Comparing methods with experiment: polarization

Li(H2SeO3)(HSeO3) (Pc)
- lab: 15 μC/cm² (spontaneous polarisation, 293 K)
- calculated, DFT-r2SCAN: 20 μC/cm²

YMnO3 (P63cm)
- lab: 5.5 μC/cm² (spontaneous polarisation, hexagonal)
- lab: 6 μC/cm² (spontaneous polarisation)
- calculated, r2SCAN+U: 6.9 μC/cm²

KH2PO4 (Fdd2)
- lab: 4.8 μC/cm² (spontaneous polarisation, below Curie temperature)
- calculated, DFT-r2SCAN: 6.2 μC/cm²
- calculated, r2SCAN+rVV10, at 0 K, by one route: 6.3 μC/cm²

rhombohedral LiNbO3 (R3c)
- lab: 71 μC/cm² (spontaneous polarisation, lithium niobate type, maximum value)
- lab: 70 μC/cm² (spontaneous polarisation, lithium niobate type, approximate)
- lab: 74 μC/cm² (spontaneous polarisation)
- calculated, DFT-r2SCAN: 83.5 μC/cm²

BaZnF4 (Cmc21)
- lab: 9.7 μC/cm² (spontaneous polarisation)
- calculated, r2SCAN+rVV10, at 0 K, by one route: 9.2 μC/cm²
- calculated, DFT-r2SCAN: 10.2 μC/cm²

KNO3 (R3m)
- lab: 8 μC/cm² (spontaneous polarisation, along [001])
- calculated, DFT-r2SCAN: 12.2 μC/cm²

SrBi2Ta2O9 (Cmc21)
- lab: 5.8 μC/cm² (spontaneous polarisation, ceramic, 298 K)
- lab: 19 μC/cm² (spontaneous polarisation)
- calculated, r2SCAN+rVV10: 7.6 μC/cm²

BaNiF4 (Cmc21)
- lab: 6.7 μC/cm² (spontaneous polarisation)
- calculated, r2SCAN, at 0 K, by one route: 7.1 μC/cm²
- calculated, r2SCAN+U: 8 μC/cm²

orthorhombic perovskite KNbO3
- lab: 37 μC/cm² (spontaneous polarisation)
- lab: 41 μC/cm² (spontaneous polarisation)
- calculated, DFT-r2SCAN: 47.3 μC/cm²
- calculated, r2SCAN, at 0 K, by one route: 47.3 μC/cm²

Bi2WO6 (Pca21)
- lab: 42 μC/cm² (spontaneous polarisation)
- calculated, DFT-r2SCAN: 72.5 μC/cm²

monoclinic La2Ti2O7
- lab: 5 μC/cm² (spontaneous polarisation)
- calculated, DFT-r2SCAN: 28.7 μC/cm²

BaMgF4 (Cmc21)
- lab: 7.7 μC/cm² (spontaneous polarisation)
- calculated, DFT-r2SCAN: 8.2 μC/cm²
- calculated, r2SCAN, at 0 K, by one route: 8.2 μC/cm²